First-principles data

We ran HSE06 on UCo6Ge6 in P6/mmm and found that its DOS within ~0.4 eV of EF is 0.254 states/eV per atom, its spin polarization near EF is -13.57 % and its maximum local spin moment is 1.824 μ_B.
When Ti5Co2 in C2/c (+2% [010] uniaxial strain, lateral dimensions fixed) is calculated with HSE06 (remark: doubtful: the average over energy may be far from the value at the Fermi level itself, and can even change the other way), the DOS within ~0.4 eV of EF is 0.421 states/eV per atom.
We ran TASK on Pt3Pd2In in Fddd (-3% biaxial strain in (001), no Poisson relaxation) and found that its DOS within ~0.4 eV of EF is 0.717 states/eV per atom.
When CrPt12Zn3 in P4/mmm (-1% equibiaxial strain in (001)) is calculated with PBEsol, the DOS within ~0.4 eV of EF is 0.802 states/eV per atom, the spin polarization near EF is 16.52 %, the maximum local spin moment is 2.146 μ_B, the energy relative to the unstrained structure is 2.809 meV atom⁻¹ and the average in-plane normal stress (+ tensile, − compressive) is -3.221 GPa.
When PdAgZnAl in F-43m is calculated with AM05, the DOS within ~0.4 eV of EF is 0.277 states/eV per atom.
When ordered ScHf0.5Zr1.5Zn3 in I4mm is calculated with r2SCAN+SOC, the DOS within ~0.4 eV of EF is 0.651 states/eV per atom.
We ran PBEsol on Re3Pb in P4mm (with the lattice vectors of Mn3Pb) and found that its DOS within ~0.4 eV of EF is 1.014 states/eV per atom.
When LiBa2PtO6 in I4/mmm is calculated with MVS, the DOS within ~0.4 eV of EF is 0.779 states/eV per atom.
We ran r2SCAN on InSn2Sb3 in Cm and found that its DOS within ~0.4 eV of EF is 0.298 states/eV per atom.
We ran PBEsol on SnSi5 in P-3m1 and found that its DOS within ~0.4 eV of EF is 0.227 states/eV per atom.
When Hf3Au3Zn3Al2Ga in P-1 is calculated with PBEsol, the DOS within ~0.4 eV of EF is 0.451 states/eV per atom.
We ran PBEsol on UGa in P-6m2 and found that its DOS within ~0.4 eV of EF is 1.914 states/eV per atom, its spin polarization near EF is 1.66 % and its E − E(Cmmm) is -206.5 meV atom⁻¹.